vacant O site near the boundary between non-crystalline SiO$_2$ and non-crystalline InGaZnO$_4$, z = 3.3 Å into a-InGaZnO$_4$ (z = 0 at interface 1), bonding neighbors: 1 Ga, 1 In, 2 Zn by hybrid DFT (HSE06) (remark: one site in one model) -> net spin moment (charge state +2) 0.00 μB, shortest distance across the vacancy, Ga-Zn (charge state +2) 3.01 Å